Calculated properties

With r2SCAN+rVV10, we obtain for P-6m2 MoP(0001) on Pnma Zr3N4(100) (remark: this method failed a lab check: work of separation) a work of separation of 3.26 J/m².
Calculations on Re(0001) on ZrO<sub>2</sub>(001) (tetragonal zirconia type) with r2SCAN+rVV10 (remark: this method failed a lab check: a work of adhesion's change between two substrates) yield a work of separation of 1.52 J/m², a work of adhesion (at most twice the metal's surface energy) of 1.52 J/m² and a contact angle of 122 degrees.
Calculations on Cu(111) on rock salt-structured VC(001) with r2SCAN+rVV10 yield a work of separation of 2.45 J/m², a work of adhesion (at most twice the metal's surface energy) of 2.45 J/m², a contact angle of 71.2 degrees and a spacing of 1.99 Å.
With r2SCAN+rVV10, we obtain for W(110) on TaN-terminated TaN(0001) (ε-TaN type) a work of separation of 4.01 J/m², a work of adhesion (at most twice the metal's surface energy) of 4.01 J/m², a contact angle of 88.6 degrees and a spacing of 1.89 Å.
With r2SCAN+rVV10, we obtain for RuGa<sub>2</sub>(001) on GaAs(111)B a work of separation of 1.47 J/m², a shortest distance across of 2.27 Å and an interface dipole of 0.0343 eV.
Calculations on BaZrO<sub>3</sub>(100) on PbZrO<sub>3</sub>(001) with r2SCAN+rVV10 yield a work of separation of 2.69 J/m², a shortest distance across of 2.10 Å and an interface dipole of -1.69 eV.
Calculations on P63/mmc Sr(0001) on P21/c MoO2(10-1) with r2SCAN+rVV10 yield a work of separation of 2.32 J/m², a shortest distance across of 2.35 Å and a contact potential of -1.95 eV.
With r2SCAN+rVV10, we obtain for GaSb(110) on CuInO<sub>2</sub>(01-12) a work of separation of 1.05 J/m², a shortest distance across of 1.96 Å and an interface dipole of 0.367 eV.
With r2SCAN+rVV10, we obtain for RbHgF<sub>3</sub>(100) on Si<sub>2</sub>CN<sub>4</sub>(100) a work of separation of 1.88 J/m², a shortest distance across of 1.60 Å and an interface dipole of -1.43 eV.
Calculations on CaSe(100) on CdAs<sub>2</sub>O<sub>6</sub>(10-10), fit 2 with r2SCAN+rVV10 yield a work of separation of 0.880 J/m², a shortest distance across of 2.20 Å and an interface dipole of -2.03 eV.
With r2SCAN+rVV10, we obtain for In(101) on Ti<sub>3</sub>AlC<sub>2</sub>(0001) a work of separation of 3.21 J/m², a shortest distance across of 2.93 Å and a contact potential of -0.866 eV.
With r2SCAN+rVV10, we obtain for ScGe(001) on Zn<sub>2</sub>PN<sub>3</sub>(100) (remark: this method failed a lab check: work of separation) a work of separation of 1.79 J/m².
Calculations on ZnSiN<sub>2</sub>(100) on CaCrO<sub>4</sub>(110) with r2SCAN+rVV10 yield a work of separation of 1.13 J/m², a shortest distance across of 1.70 Å and an interface dipole of 0.427 eV.
Calculations on R-3 In6WO12(12-3-1) on P63/mmc MoTe2(0001), fit 2 with r2SCAN+rVV10 yield a work of separation of 0.516 J/m², a shortest distance across of 3.13 Å and an interface dipole of 0.565 eV.
With r2SCAN+rVV10, we obtain for Bi<sub>2</sub>MgO<sub>6</sub>(101) on ZnPdF<sub>6</sub>(01-12) a work of separation of 0.844 J/m², a shortest distance across of 1.97 Å and an interface dipole of -1.86 eV.
Calculations on Fm-3m Al(100) on I4/mcm Ba3TiS5(001) with r2SCAN+rVV10 (remark: this method failed a lab check: work of separation) yield a work of separation of 0.841 J/m².
With r2SCAN+rVV10, we obtain for ZrSi(010) on Ti<sub>3</sub>AlC(100) a work of separation of 3.31 J/m², a shortest distance across of 1.91 Å and a contact potential of 0.164 eV.
With r2SCAN+rVV10, we obtain for I4/mmm In(001) on Cmcm ScGe(111) a work of separation of 1.22 J/m², a shortest distance across of 2.76 Å and a contact potential of -0.110 eV.
Calculations on RbCl(100) on Ca<sub>4</sub>Sb<sub>2</sub>O(001) with r2SCAN+rVV10 yield a work of separation of 0.621 J/m², a shortest distance across of 2.90 Å and an interface dipole of -1.86 eV.
Calculations on Pm-3m LaZn(110) on Cmcm NiB(111) with r2SCAN+rVV10 yield a work of separation of 2.98 J/m², a shortest distance across of 2.16 Å and a contact potential of -2.29 eV.
With r2SCAN+rVV10, we obtain for Ba<sub>2</sub>Bi<sub>2</sub>O<sub>5</sub>(100) on NaLuS<sub>2</sub>(10-14) a work of separation of 0.755 J/m², a shortest distance across of 2.10 Å and an interface dipole of -0.877 eV.
Calculations on Co(0001) on lithiophosphate-structured Li<sub>3</sub>PO<sub>4</sub>(110) with r2SCAN+rVV10 (remark: this method failed a lab check: a work of adhesion's change between two substrates) yield a work of separation of 0.650 J/m², a work of adhesion (at most twice the metal's surface energy) of 0.651 J/m² and a contact angle of 138 degrees.
With r2SCAN+rVV10, we obtain for Pt(100) on Sc<sub>5</sub>Ge<sub>3</sub>(10-10) a work of separation of 5.14 J/m², a shortest distance across of 2.44 Å and a contact potential of 2.65 eV.
With r2SCAN+rVV10, we obtain for Nd(0001) on ZnO(0001)B, fit 2 (remark: this method failed a lab check: work of separation) a work of separation of 3.35 J/m².